Compound	Symmetry	System	Functional	Remark	Total (electronic + ionic) dielectric constant
Sc3InYN5	Imm2	-	DFT (PBEsol)	doubtful	56
ordered Sn$_{0.75}$Ge$_{0.25}$O$_{2}$	No. 115	-2% isotropic strain within the (110) plane	r2SCAN meta-GGA	-	16